Calculated properties

- PbB2GeO6 (R-3), Si substituting for B, 1 in 8: RPBE (remark: doubtful: it includes the strain energy of another functional's geometry) substitution energy E_sub 1.34 eV
- SiGe7 (P-43m): GFN1-xTB (tight binding) VRH shear modulus G 34.67 GPa, E_Hill 89.10 GPa, alloy formation energy referenced to the Fd-3m phases of silicon and germanium -18.91 meV/atom, Poisson's ratio (Voigt–Reuss–Hill average) 0.285, Vickers hardness (empirical model) 5.234 GPa, polycrystalline longitudinal sound velocity 4.990 km/s
- TiTaC2 (R-3m), (10-10) surface, 3.6 Å film: PET-OMAD-S (machine-learned potential) surface energy 3.21 J/m²
- (001)-oriented molybdenum surface, d_slab = 6.3 Å: optB88-vdW (remark: doubtful: it includes the strain energy of another functional's geometry) surface energy 3.30 J/m²; vs experiment: Mo (bcc, Im-3m): mean surface energy = 2.2 J/m²
- cadmium indium aluminum oxide CdInAlO4 (R3m, rhombohedral), Sn(Al) center, 1 out of 4: GGA-PBE substitution energy E_sub 4.30 eV
- Ru-Rh compound Ru3Rh4 (C2/m, monoclinic): PET-OMAD-S (machine-learned potential) incompressibility 295 GPa
- MgZnO2 (Cmmm): r²SCAN volume per atom 12.3 A^3/atom
- (110)-oriented ordered In0.5Ga0.5 surface (Pm-3m, cubic), d_slab = 12.5 Å: DFT-LDA vacuum work function 4.15 eV
- (100)-oriented tetragonal yttrium oxide fluoride surface (P4/nmm, tetragonal), d_slab = 3.8 Å: r²SCAN valence band maximum below the vacuum level 5.88 eV
- rock-salt chromium(III) nitride (Fm-3m, cubic), Mo(Cr) center, 1 out of 16: SevenNet-0 (machine-learned potential) (remark: not the ground state) substitution energy E_sub 0.21 eV
- Sr2ZrTiO6 (I4/m), (100) surface, 5.6 Å film: DFT-LDA nearest-neighbor distance averaged over all atoms 1.986 Å, film thickness t from the outermost nuclear positions 4.730 Å, shortest nearest-neighbor distance 1.751 Å
- Ta-W compound TaW (Cmmm, orthorhombic), V(Ta)^× center, 32-atom host supercell, W-rich regime: GGA-PBE formation energy E_f 3.49 eV
- Ru-Co-Ni compound Ru2CoNi (Pmmm, orthorhombic): GGA-PBEsol a-axis lattice constant 2.564 Å, b 3.610 Å, unit cell dimension c 5.117 Å, calculated density 11.21 g/cm^3, nearest-neighbor distance averaged over all atoms 2.547 Å, shortest nearest-neighbor distance 2.539 Å
- (010)-oriented ordered Sn0.5Ge0.5O2 surface (Cmmm, orthorhombic), d_slab = 13.3 Å: GGA-PBE E_vac − E_CBM 6.60 eV
- Fe-Co compound FeCo4 (C2/m, monoclinic): GGA-PBEsol volume per atom 10.7 A^3/atom
- magnesium zinc oxide Mg5ZnO6 (C2/m, monoclinic), In(Mg) center (site 3 of 3), 1 out of 10: PET-OMAD-S+D3(BJ) (machine-learned potential) substitution energy E_sub 5.05 eV
- AgAlTe2 (I-42d): GGA-PBE harmonic mean of the directional hole effective masses 0.241 m_0
- ordered Hf0.5Zr0.5S2 (P2/m, monoclinic): HSE06@PBE calculated Eg (direct) 1.822 eV
- β′-TiNi2Al, Al(Ni)^× center, supercell size: 32 atoms: r²SCAN electronic DOS in a window of about ±0.4 eV centered on the Fermi energy 0.688 states/eV per atom
- barium strontium niobium oxide BaSrNb2O6 (P4/mmm, tetragonal), V(O)^× center (4-fold site), 30-atom supercell, elemental reference states: r²SCAN (remark: doubtful: it includes the strain energy of another functional's geometry) formation energy E_f 6.76 eV
- strontium monotelluride, (110)-oriented film, thickness ≈ 9 Å: GGA-PBEsol valence band maximum below the vacuum level 4.26 eV
- magnesium cadmium zinc oxide MgCd2Zn3O6 (P31m, trigonal): GGA-PBEsol incompressibility 123 GPa
- tantalum niobium carbide Ta5Nb2C7 (C2/m, monoclinic): revTPSS electronic DOS in a window of about ±0.4 eV centered on the Fermi energy 0.325 states/eV per atom
- (110)-oriented CsCl-type MgDy surface, d_slab = 5.3 Å: GGA-PBEsol surface energy 0.59 J/m²